compound & symmetry & method & remark & result \\
\hline
monoclinic YPmK2O4 & P2/m & HSE06 hybrid DFT & 4f levels left out & theoretical minimum vertical gap between the valence and conduction bands 5.35 eV \\
monoclinic Cr2Tl2GeSe6 & C2/m & HSE06 hybrid DFT & - & theoretical minimum vertical gap between the valence and conduction bands 0.61 eV; theoretical E_g (with SOC) 0.44 eV \\
monoclinic IrK3Cl6 & P2_1/c & HSE06 hybrid DFT & - & theoretical minimum vertical gap between the valence and conduction bands 3.57 eV; theoretical E_g (with SOC) 3.35 eV; theoretical spin-orbit-corrected direct band-gap energy 3.35 eV \\
C18H15NO4 & P-1 & r2SCAN+rVV10 & - & theoretical minimum vertical gap between the valence and conduction bands 2.20 eV \\
tetragonal Sc2Ba3O5Br2 & I4/mmm & HSE06 hybrid DFT & - & theoretical minimum vertical gap between the valence and conduction bands 5.47 eV; theoretical E_g (with SOC) 5.23 eV \\
hexagonal Zn3AcN3 & P6_3/m & HSE06 hybrid DFT & - & theoretical minimum vertical gap between the valence and conduction bands 1.50 eV; theoretical E_g (with SOC) 1.50 eV; theoretical spin-orbit-corrected direct band-gap energy 1.50 eV \\
perovskite VMnO3 & Pnma & HSE06 hybrid DFT & - & theoretical minimum vertical gap between the valence and conduction bands 1.60 eV \\
monoclinic Zr4EuSr3O12 & Pm & HSE06 hybrid DFT & - & theoretical minimum vertical gap between the valence and conduction bands 1.99 eV \\